Calculated properties

According to ωB97M-V/SMD//B3LYP-D4, the formation of SnF3Cl and Sn(OH)3(NH2) from HCl and Sn(OH)3(NHSnF3) in aqueous solution (solutes in molecular (undissociated) form, 1 M in pure water, implicit solvation only) (remark: checked against only a few measurements) has a reaction free energy at 25 °C of -46.9 kJ/mol and a reaction energy (electronic, no ZPE or thermal corrections) of -42.0 kJ/mol.
At the ωB97M-V/C-PCM//B3LYP-D4 level, the reaction in water from reactants H3PO4 and Al(OH)2(NH2)(H2O) to products NH3 and P(O)(OH)2(OAl(OH)2(H2O)) (solutes in molecular (undissociated) form, 1 M in pure water, implicit solvation only) (remark: checked against only a few measurements) shows a reaction free energy at 25 °C of -18.1 kJ/mol.
At the LC-ωPBE-D3(BJ)/SMD//B3LYP-D4 level, the reaction in water from reactants SiF(OH)2(CH3) and H3PO4 to products CH4 and SiF(OH)2(OP(O)(OH)2) (solutes in molecular (undissociated) form, 1 M in pure water, implicit solvation only) (remark: checked against only a few measurements) shows a reaction free energy at 25 °C of -77.6 kJ/mol.
According to LC-ωPBE-D3(BJ)/SMD//B3LYP-D4, the formation of Ge(OH)2(OOH)(GeH3) and GeH3(OH) from H2O2 and Ge(OH)2(GeH3)(OGeH3) in aqueous solution (solutes in molecular (undissociated) form, 1 M in pure water, implicit solvation only) (remark: checked against only a few measurements) has a reaction free energy at 25 °C of 13.5 kJ/mol.
According to r2SCAN-D4/SMD//B3LYP-D4, the aqueous-phase reaction of H3PO4 with GeF2(OH)(OSiH3) to form P(O)(OH)2(OGeF2(OH)) and SiH3(OH) (solutes in molecular (undissociated) form, 1 M in pure water, implicit solvation only) (remark: checked against only a few measurements) has a reaction free energy at 25 °C of 14.9 kJ/mol.
At the LC-ωPBE-D3(BJ)/SMD//B3LYP-D4 level, the formation of CH3COOH and Si(OH)3(OSiH2CH3) from CH3C(O)OOH and Si(OH)3(SiH2CH3) in aqueous solution (solutes in molecular (undissociated) form, 1 M in pure water, implicit solvation only) (remark: checked against only a few measurements) shows a reaction free energy at 25 °C of -552.5 kJ/mol.
At the ωB97M-V/SMD//B3LYP-D4 level, the formation of SiH2(OH)(ONH2) and SiH4 from NH2OH and SiH2(OH)(SiH3) in aqueous solution (solutes in molecular (undissociated) form, 1 M in pure water, implicit solvation only) (remark: checked against only a few measurements) shows a reaction free energy at 25 °C of -108.1 kJ/mol and a reaction energy (electronic, no ZPE or thermal corrections) of -106.5 kJ/mol.
According to PBE0-D3(BJ)/SMD//B3LYP-D4, the formation of SiF3(OH) and Sn(OH)4 from H2O and Sn(OH)3(OSiF3) in aqueous solution (solutes in molecular (undissociated) form, 1 M in pure water, implicit solvation only) (remark: checked against only a few measurements) has a reaction free energy at 25 °C of 0.8 kJ/mol.
At the LC-ωPBE-D3(BJ)/SMD//B3LYP-D4 level, the aqueous reaction S(O)2(OH)(OOH) + H16Si10 (SMILES [SiH2]1[SiH]2[SiH2][SiH]3[SiH2][SiH]1[SiH2][SiH]([SiH2]2)[SiH2]3) → H2SO4 + H16OSi10 (SMILES O[SiH]1[SiH]2[SiH2][SiH]3[SiH2][SiH]([SiH2]2)[SiH2][SiH]1[SiH2]3) (solutes in molecular (undissociated) form, 1 M in pure water, implicit solvation only) (remark: checked against only a few measurements) shows a reaction free energy at 25 °C of -427.7 kJ/mol.
At the DLPNO-CCSD(T)/CBS//B3LYP-D4 plus ωB97M-V/SMD solvation level, the reaction HF + Al(OH)2(NHAlCl2(H2O))(H2O) → Al(OH)2(NH2)(H2O) + AlFCl2(H2O) in water (solutes in molecular (undissociated) form, 1 M in pure water, implicit solvation only) (remark: checked against only a few measurements; the continuum hydrates HF too weakly) shows a reaction free energy at 25 °C of -82.7 kJ/mol.
According to r2SCAN-D4/SMD//B3LYP-D4, the formation of P(O)(OH)2(OHfF3) and Hf(OH)4 from H3PO4 and Hf(OH)3(OHfF3) in aqueous solution (solutes in molecular (undissociated) form, 1 M in pure water, implicit solvation only) (remark: checked against only a few measurements) has a reaction free energy at 25 °C of 4.7 kJ/mol.
At the LC-ωPBE-D3(BJ)/SMD//B3LYP-D4 level, the aqueous reaction NH2OH + H16OSi10 (SMILES O[SiH]1[SiH]2[SiH2][SiH]3[SiH2][SiH]([SiH2]2)[SiH2][SiH]1[SiH2]3) → H17NO2Si10 (SMILES NO[Si]1(O)[SiH]2[SiH2][SiH]3[SiH2][SiH]([SiH2]2)[SiH2][SiH]1[SiH2]3) + H2 (undissociated molecules at 1 mol/L in pure water, no explicit solvent) (remark: checked against only a few measurements) shows a reaction free energy at 25 °C of -60.7 kJ/mol.
According to LC-ωPBE-D3(BJ)/SMD//B3LYP-D4, the formation of HCl and Si(OH)3(OGeH3) from HOCl and Si(OH)3(GeH3) in aqueous solution (solutes in molecular (undissociated) form, 1 M in pure water, implicit solvation only) (remark: checked against only a few measurements) has a reaction free energy at 25 °C of -382.6 kJ/mol.
At the r2SCAN-D4/SMD//B3LYP-D4 level, the aqueous-solution reaction H3PO4 + Zr(OH)3(OZrF(OH)2) ⇌ ZrF(OH)2(OP(O)(OH)2) + Zr(OH)4, read left to right (solutes in molecular (undissociated) form, 1 M in pure water, implicit solvation only) (remark: checked against only a few measurements) shows a reaction free energy at 25 °C of -9.2 kJ/mol.
At the r2SCAN-D4/SMD//B3LYP-D4 level, the aqueous reaction H2O + Ge(OH)(GeH3)2(OGeH3) → GeH3(OH) + Ge(OH)2(GeH3)2 (undissociated molecules at 1 mol/L in pure water, no explicit solvent) (remark: checked against only a few measurements) shows a reaction free energy at 25 °C of -5.3 kJ/mol.
According to ωB97M-V/C-PCM//B3LYP-D4, the aqueous reaction CH3C(O)OOH + H16Ge10O2 (SMILES [OH][Ge]1([OH])[GeH]2[GeH2][GeH]3[GeH2][GeH]([GeH2]2)[GeH2][GeH]1[GeH2]3) → CH3COOH + H16Ge10O3 (SMILES [OH][Ge]1([OH])[O][GeH]2[GeH2][GeH]3[GeH2][GeH]([GeH2]2)[GeH2][GeH]1[GeH2]3) (undissociated molecules at 1 mol/L in pure water, no explicit solvent) (remark: checked against only a few measurements) has a reaction free energy at 25 °C of -352.0 kJ/mol.
According to ωB97M-V/SMD//B3LYP-D4, the reaction H2O2 + In(OH)2(OInF2(H2O))(H2O) → InF2(OOH)(H2O) + In(OH)3(H2O) in water (solutes in molecular (undissociated) form, 1 M in pure water, implicit solvation only) (remark: checked against only a few measurements) has a reaction free energy at 25 °C of 53.5 kJ/mol and a reaction energy (electronic, no ZPE or thermal corrections) of 71.7 kJ/mol.
According to DLPNO-CCSD(T)/CBS//B3LYP-D4 plus ωB97M-V/SMD solvation, the aqueous reaction H3PO4 + Ga(NH2)2(NH3)(NHGa(NH2)2(NH3)) → P(O)(OH)2(OGa(NH2)2(NH3)) + Ga(NH2)3(NH3) (undissociated molecules at 1 mol/L in pure water, no explicit solvent) (remark: checked against only a few measurements) has a reaction free energy at 25 °C of -128.7 kJ/mol.
At the DLPNO-CCSD(T)/CBS//B3LYP-D4 plus ωB97M-V/SMD solvation level, the formation of SiH(OH)(CH3)2 and SiH3(OH) from SiH(CH3)2(OSiH3) and H2O in aqueous solution (solutes in molecular (undissociated) form, 1 M in pure water, implicit solvation only) (remark: checked against only a few measurements) shows a reaction free energy at 25 °C of 8.9 kJ/mol.
At the DLPNO-CCSD(T)/CBS//B3LYP-D4 plus ωB97M-V/SMD solvation level, the reaction SiF3(N(CH3)(SiH3)) + H2O → SiH3(NHCH3) + SiF3(OH) in aqueous solution (solutes in molecular (undissociated) form, 1 M in pure water, implicit solvation only) (remark: checked against only a few measurements) shows a reaction free energy at 25 °C of -34.7 kJ/mol.
According to ωB97M-V/SMD//B3LYP-D4, the formation of SiH3(NH2) and SiF(OH)2(OOH) from H2O2 and SiF(OH)2(NHSiH3) in aqueous solution (solutes in molecular (undissociated) form, 1 M in pure water, implicit solvation only) (remark: checked against only a few measurements) has a reaction free energy at 25 °C of -5.5 kJ/mol and a reaction energy (electronic, no ZPE or thermal corrections) of -1.5 kJ/mol.
At the ωB97M-V/SMD//B3LYP-D4 level, the aqueous reaction H2O + Sn(OH)(OSnOH) → Sn(OH)2 + Sn(OH)2 (solutes in molecular (undissociated) form, 1 M in pure water, implicit solvation only) (remark: checked against only a few measurements) shows a reaction free energy at 25 °C of -8.8 kJ/mol and a reaction energy (electronic, no ZPE or thermal corrections) of 9.9 kJ/mol.
According to ωB97M-V/SMD//B3LYP-D4, the aqueous reaction Si(OH)(CH3)(OSiH3)2 + NH2OH → CH4 + Si(OH)(ONH2)(OSiH3)2 (undissociated molecules at 1 mol/L in pure water, no explicit solvent) (remark: checked against only a few measurements) has a reaction free energy at 25 °C of -84.2 kJ/mol and a reaction energy (electronic, no ZPE or thermal corrections) of -91.5 kJ/mol.
According to ωB97M-V/SMD//B3LYP-D4, the formation of HCl and GeH(OH)2(OSiH3) from HOCl and GeH(OH)2(SiH3) in aqueous solution (solutes in molecular (undissociated) form, 1 M in pure water, implicit solvation only) (remark: checked against only a few measurements) has a reaction free energy at 25 °C of -369.7 kJ/mol and a reaction energy (electronic, no ZPE or thermal corrections) of -374.8 kJ/mol.
According to PBE0-D3(BJ)/SMD//B3LYP-D4, the formation of AsH3 and AlF(OH)2(H2O) from HF and Al(OH)2(AsH2)(H2O) in aqueous solution (solutes in molecular (undissociated) form, 1 M in pure water, implicit solvation only) (remark: checked against only a few measurements; the continuum hydrates HF too weakly) has a reaction free energy at 25 °C of -128.6 kJ/mol.
At the r2SCAN-D4/SMD//B3LYP-D4 level, the reaction H2O2 + Ga(OH)2(NHGaCl2(H2O))(H2O) → GaCl2(OOH)(H2O) + Ga(OH)2(NH2)(H2O) in water (solutes in molecular (undissociated) form, 1 M in pure water, implicit solvation only) (remark: checked against only a few measurements) shows a reaction free energy at 25 °C of 11.1 kJ/mol.
According to DLPNO-CCSD(T)/CBS//B3LYP-D4 plus ωB97M-V/SMD solvation, the aqueous reaction NH3 + Hf(OH)3(OHf(OH)3) → Hf(OH)3(NH2) + Hf(OH)4 (undissociated molecules at 1 mol/L in pure water, no explicit solvent) (remark: checked against only a few measurements) has a reaction free energy at 25 °C of 84.1 kJ/mol.
At the DLPNO-CCSD(T)/CBS//B3LYP-D4 plus ωB97M-V/SMD solvation level, [SiF3(SiH2BH3)]⁻ + CH3C(O)OOH → [SiF3(OSiH2BH3)]⁻ + CH3COOH (in water) (solutes in molecular (undissociated) form, 1 M in pure water, implicit solvation only) (remark: checked against only a few measurements) shows a reaction free energy at 25 °C of -539.4 kJ/mol.
At the LC-ωPBE-D3(BJ)/SMD//B3LYP-D4 level, the formation of CH3COOH and Ge(GeH3)(OGeH3)3 from CH3C(O)OOH and Ge(GeH3)2(OGeH3)2 in aqueous solution (solutes in molecular (undissociated) form, 1 M in pure water, implicit solvation only) (remark: checked against only a few measurements) shows a reaction free energy at 25 °C of -382.2 kJ/mol.
At the r2SCAN-D4/SMD//B3LYP-D4 level, the formation of Zn(OH)2(H2O)2 and SeH2 from H2O and Zn(OH)(SeH)(H2O)2 in aqueous solution (solutes in molecular (undissociated) form, 1 M in pure water, implicit solvation only) (remark: checked against only a few measurements) shows a reaction free energy at 25 °C of 62.8 kJ/mol.
According to ωB97M-V/C-PCM//B3LYP-D4, the reaction Si(OH)2(CH3)(OSi(OH)3) + H2O2 → Si(OH)2(CH3)(OOH) + Si(OH)4 in aqueous solution (solutes in molecular (undissociated) form, 1 M in pure water, implicit solvation only) (remark: checked against only a few measurements) has a reaction free energy at 25 °C of 27.1 kJ/mol.
According to ωB97M-V/C-PCM//B3LYP-D4, the aqueous reaction HF + Ta(O)(OH)2(NHTa(O)(OH)2) → Ta(O)(OH)2(NH2) + Ta(O)F(OH)2 (undissociated molecules at 1 mol/L in pure water, no explicit solvent) (remark: checked against only a few measurements) has a reaction free energy at 25 °C of -76.5 kJ/mol.